Simulation summary

Q: What does rev-vdW-DF2 give for N2H4 adsorbed on Mo(110) with a precoverage of 7.1 CO nm⁻² (1.12 nm² surface supercell)?
A: The net Bader charge on the adsorbate is 0.22 e, the work function change on adsorption is -0.93 eV and the highest harmonic wavenumber of the adsorbate is 3384 cm-1.

Task: estimate the rev-vdW-DF2 result for NH adsorbed on the Rh(211) surface with 9.4 preadsorbed NH per nm² (1.07 nm² surface supercell).
Answer: net Bader charge on the adsorbate -0.52 e, work function change on adsorption 0.23 eV and highest harmonic wavenumber of the adsorbate 3197 cm-1

Q: What does rev-vdW-DF2 give for Ru(C2H5)Cp(CO)2 adsorbed on Ru(0001) precovered with 10.1 O per nm² (1.59 nm² surface supercell)?
A: The net Bader charge on the adsorbate is -0.15 e.

Task: estimate the rev-vdW-DF2 result for NH2 adsorbed on Ir(211) precovered with 1.6 (Cp) per nm² (1.82 nm² cell).
Answer: net Bader charge on the adsorbate -0.25 e, work function change on adsorption -0.23 eV and highest harmonic wavenumber of the adsorbate 3452 cm-1

Task: estimate the rev-vdW-DF2 result for an Al(C2H5)3 adsorbate on Al-terminated RuAl(100) bearing 11.2 F atoms nm⁻² (1.07 nm² surface supercell) (remark: the layer rearranges into a higher form than its reference, and a lower one may exist; it may split as it lands).
Answer: net Bader charge on the adsorbate 0.22 e, work function change on adsorption -0.81 eV and highest harmonic wavenumber of the adsorbate 3054 cm-1

Q: What does r2SCAN+rVV10 give for Ta(NMe2)5 adsorbed on fluorinated rutile TiO2(110), with 5.2 terminal F and 5.2 bridging F per nm² (intact molecule, surface coverage 0.87 nm^-2) (remark: the gap nearly closes, so it's sensitive to the cell and method; the surface is metastable, as it has a lower form; at best metastable, as a reacted form is lower in r2SCAN+rVV10)?
A: The net Bader charge on the adsorbate is 0.99 e, the vacuum level shift on adsorption is -3.71 eV and the magnitude of the adsorbate's Hirshfeld spin moment is 0.96 μB.

Task: estimate the rev-vdW-DF2 result for Si3H8 adsorbed on the CO-precovered Si-terminated NiSi2(111) surface (7.8 CO/nm²) (1.15 nm² surface supercell) (remark: the surface itself rearranges; the layer rearranges into a lower form than its reference; an adsorbed state may be short-lived; the layer has a lower arrangement that the search missed; the layer is metastable).
Answer: net Bader charge on the adsorbate 0.06 e, work function change on adsorption -0.17 eV and highest harmonic wavenumber of the adsorbate 2184 cm-1

Q: What does rev-vdW-DF2 give for dmap adsorbed on Al/Cu-terminated θ-CuAl2(101) (dmap: 1-dimethylamino-2-propoxide)?
A: The net Bader charge on the adsorbate is -1.00 e, the work function change on adsorption (one adsorbate per 1.41 nm²) is -1.14 eV and the highest harmonic wavenumber of the adsorbate is 3019 cm-1.

Q: What does rev-vdW-DF2 give for SiH3CH3 on Co/Si-terminated CoSi(100) with 20.5 preadsorbed Co atoms/nm² (1.17 nm² surface supercell) (remark: a pose with a barely broken bond is lower; an adsorbed state may be short-lived; it may split as it lands)?
A: The net Bader charge on the adsorbate is -0.03 e, the work function change on adsorption is -0.19 eV and the highest harmonic wavenumber of the adsorbate is 3018 cm-1.

Q: What does rev-vdW-DF2 give for monatomic hydrogen adsorbed on the (110) facet of RhAl terminated by both Al and Rh after uptake of 5.9 chlorine adatoms per square nanometer (1.01 nm² surface supercell)?
A: The net Bader charge on the adsorbate is -0.37 e, the work function change on adsorption is 0.02 eV and the highest harmonic wavenumber of the adsorbate is 1112 cm-1.

Q: What does rev-vdW-DF2 give for atomic Cl adsorbed on Ni-terminated δ-Ni2Si(100) (axes b < a < c) precovered with 22.9 Ni per nm² (1.05 nm² cell)?
A: The net Bader charge on the adsorbate is -0.47 e, the work function change on adsorption is 0.26 eV and the highest harmonic wavenumber of the adsorbate is 266 cm-1.

Task: estimate the rev-vdW-DF2 result for an OH adsorbate on Si-terminated Mo3Si(110) bearing 11.8 O atoms nm⁻² (1.35 nm² surface supercell) (remark: the surface itself rearranges; the layer has a lower arrangement that the search missed).
Answer: net Bader charge on the adsorbate -0.78 e, work function change on adsorption -0.29 eV and highest harmonic wavenumber of the adsorbate 3753 cm-1

Q: What does rev-vdW-DF2 give for CH2CC on η2-CuAl(001), Al/Cu termination, axes chosen so that b < c < a?
A: The net Bader charge on the adsorbate is -2.22 e, the work function change on adsorption (one adsorbate per 1.23 nm²) is 0.13 eV and the highest harmonic wavenumber of the adsorbate is 3039 cm-1.

Task: estimate the rev-vdW-DF2 result for SiCl4 adsorbate on CoSi2(111) (Si termination) precovered with acetylacetonate at 3.4 nm⁻² (1.49 nm² cell, acac: acetylacetonate) (remark: the surface itself rearranges; the layer rearranges into a lower form than its reference; the layer has a lower arrangement that the search missed).
Answer: net Bader charge on the adsorbate -0.02 e, work function change on adsorption 0.08 eV and highest harmonic wavenumber of the adsorbate 587 cm-1

Task: estimate the rev-vdW-DF2 result for SiH3(ads) on Si-terminated t-MoSi2(112) (Cl precoverage = 8.1 nm⁻²) (1.24 nm² surface supercell) (remark: the surface itself rearranges; the layer rearranges into a higher form than its reference, and a lower one may exist; the layer has a lower arrangement that the search missed; may include a further rebuilding of the surface).
Answer: net Bader charge on the adsorbate -0.20 e, work function change on adsorption 0.04 eV and highest harmonic wavenumber of the adsorbate 2222 cm-1

Q: What does rev-vdW-DF2 give for HF adsorbed on Si-terminated PtSi(011) (axes b < a < c) with 5.7 F per nm² adsorbed beforehand (1.58 nm² surface supercell) (remark: the surface itself rearranges; the layer rearranges into a lower form than its reference)?
A: The net Bader charge on the adsorbate is -0.01 e, the work function change on adsorption is -0.09 eV and the highest harmonic wavenumber of the adsorbate is 3719 cm-1.